Simulation summary

r2SCAN+rVV10 predicts that La4ScTe5 [R-3m, #166] has a volumetric mass density of 6.45 g/cm3, a formation energy with respect to competing phases of 29 meV per atom, a crystal binding energy relative to isolated atoms of 5.08 eV/atom and a density of states at the Fermi level of 0.69 per eV per atom.

r2SCAN+U predicts that Mg30NbVO32 [P4/mmm, #123] has a volumetric mass density of 3.80 g/cm3 and a formation energy with respect to competing phases of 50 meV per atom.

r²SCAN gives Cu3AsSe3S [Cm, #8] a volumetric mass density of 5.40 g/cm3, a formation energy with respect to competing phases of 13 meV per atom, a crystal binding energy relative to isolated atoms of 3.35 eV/atom and a density of states at the Fermi level of 0.20 per eV per atom.

r²SCAN gives AlTi2O5 [C2/m, #12] (ISPIN = 1) a volumetric mass density of 3.89 g/cm3 and a crystal binding energy relative to isolated atoms of 6.63 eV/atom.

r²SCAN predicts that HoFe2Al [P6_3/mmc, #194] has a volumetric mass density of 7.78 g/cm3, a formation energy with respect to competing phases of 36 meV per atom and a density of states at the Fermi level of 0.76 per eV per atom.

r²SCAN gives BeSiSb2 [I-42d] a volumetric mass density of 4.74 g/cm3, a formation energy with respect to competing phases of 34 meV per atom and a crystal binding energy relative to isolated atoms of 3.36 eV/atom.

r²SCAN gives SrPd3P2 [C2/m, #12] a volumetric mass density of 7.44 g/cm3, a formation energy with respect to competing phases of 32 meV per atom, a crystal binding energy relative to isolated atoms of 4.30 eV/atom and a density of states at the Fermi level of 0.43 per eV per atom.

r²SCAN gives Be2PbGeSb4 [I-4, #82] a volumetric mass density of 5.96 g/cm3, a formation energy with respect to competing phases of 62 meV per atom, a crystal binding energy relative to isolated atoms of 3.02 eV/atom and a density of states at the Fermi level of 0.05 per eV per atom.

r2SCAN+rVV10 predicts that Hf3O3N2 [Cmcm, #63] has a volumetric mass density of 9.16 g/cm3, a formation energy with respect to competing phases of 28 meV per atom and a crystal binding energy relative to isolated atoms of 7.78 eV/atom.

r²SCAN predicts that wurtsalt ZnZrN2 has a volumetric mass density of 6.24 g/cm3, a formation energy with respect to competing phases of -57 meV per atom and a crystal binding energy relative to isolated atoms of 5.31 eV/atom.

r2SCAN+U+rVV10 predicts that Bi17W3O34 [P1, #1] has a volumetric mass density of 9.07 g/cm3 and a formation energy with respect to competing phases of 57 meV per atom.

r2SCAN+U gives dimolybdenum trioxide [R-3c, #167] a volumetric mass density of 6.62 g/cm3 and a formation energy with respect to competing phases of -79 meV per atom.

r²SCAN gives lanthanum monogermanide [Cmcm, #63] a volumetric mass density of 6.52 g/cm3, a formation energy with respect to competing phases of -12 meV per atom, a crystal binding energy relative to isolated atoms of 4.85 eV/atom and a density of states at the Fermi level of 0.63 per eV per atom.

r²SCAN gives ordered Cd0.8Zn0.2Te [R3m, #160] a volumetric mass density of 5.64 g/cm3, a formation energy with respect to competing phases of 14 meV per atom and a crystal binding energy relative to isolated atoms of 2.26 eV/atom.

r2SCAN+rVV10 predicts that GaAlTe3 [Cc, #9] has a volumetric mass density of 5.07 g/cm3, a formation energy with respect to competing phases of 2 meV per atom and a crystal binding energy relative to isolated atoms of 3.31 eV/atom.

r²SCAN gives Lu2Ni12As7 [P-6, #174] a volumetric mass density of 9.35 g/cm3, a formation energy with respect to competing phases of -6 meV per atom, a crystal binding energy relative to isolated atoms of 4.54 eV/atom and a density of states at the Fermi level of 0.52 per eV per atom.

When Mg2GeO4 (Fd-3m) is measured, the density is 4.38 g/cm³ (spinel). r²SCAN gives spinel magnesium orthogermanate a volumetric mass density of 4.39 g/cm3, a formation energy with respect to competing phases of -18 meV per atom and a crystal binding energy relative to isolated atoms of 5.23 eV/atom.

Experimentally, InP (F-43m) has a cohesive energy of 158.6 kcal/mol. Experimentally, InP (cubic -43m, F-43m) has a density of 4787 kg/m³, or 4.787 g/cm³. r²SCAN gives B1 indium monophosphide a volumetric mass density of 5.84 g/cm3, a formation energy with respect to competing phases of 277 meV per atom, a crystal binding energy relative to isolated atoms of 2.99 eV/atom and a density of states at the Fermi level of 0.56 per eV per atom.

r²SCAN gives Y6In2C [Fm-3m, #225] a volumetric mass density of 5.45 g/cm3, a formation energy with respect to competing phases of 16 meV per atom, a crystal binding energy relative to isolated atoms of 4.66 eV/atom and a density of states at the Fermi level of 0.55 per eV per atom.

r²SCAN gives BaSr8Ca4 [I4/m, #87] a volumetric mass density of 2.42 g/cm3, a formation energy with respect to competing phases of 18 meV per atom, a crystal binding energy relative to isolated atoms of 1.90 eV/atom and a density of states at the Fermi level of 0.44 per eV per atom.

r2SCAN+rVV10 gives Ho2InTe [Fm-3m, #225] a volumetric mass density of 9.03 g/cm3, a formation energy with respect to competing phases of 392 meV per atom and a density of states at the Fermi level of 0.80 per eV per atom.

r²SCAN gives Y2Sc2Ge2O [I4/mmm] a volumetric mass density of 5.13 g/cm3, a formation energy with respect to competing phases of -24 meV per atom, a crystal binding energy relative to isolated atoms of 5.49 eV/atom and a density of states at the Fermi level of 0.35 per eV per atom.

r²SCAN gives MgCo2O4 [Fd-3m] a volumetric mass density of 5.19 g/cm3, a formation energy with respect to competing phases of -32 meV per atom and a crystal binding energy relative to isolated atoms of 5.06 eV/atom.

r2SCAN+rVV10 gives CuMg2InSe4 [I-42m, #121] a volumetric mass density of 4.49 g/cm3, a formation energy with respect to competing phases of 31 meV per atom and a crystal binding energy relative to isolated atoms of 3.63 eV/atom.